Computed values

* SnCr4S8(110) surface [F-43m], 10.6 Å thick film: r2SCAN specific surface energy 0.93 J/m2
* MnPdO4 [P21/c]: r2SCAN lattice parameter a 5.430 angstrom, length of lattice vector b 4.364 angstrom, cell parameter along the c axis 5.412 angstrom
* HfIrRhNi [Pmmm], neutral Ni-on-Ir antisite, 32-atom cell: optB88-vdW density of states within about 0.4 eV of the Fermi energy 0.885 states/eV per atom
* Zr5Ti3N4 [Pmm2], neutral O interstitial, 36-atom cell, from the pure elements: r2SCAN formation enthalpy -4.99 eV
* BiNiLa(110) surface [F-43m], 4.7 Å thick film: HSE06 (remark: doubtful: it includes the strain energy of another functional's geometry) specific surface energy 0.83 J/m2
* VSn3S6Se2 [Cm]: r2SCAN maximum site-projected spin moment 1.079 μB
* Al2BP3 [Imm2]: HSE06 calculated bandgap energy 1.55 eV
* AgPt3 [I4/mmm], Mg on the Ag site, sublattice concentration 1/8: BEEF-vdW energy of substitution -2.33 eV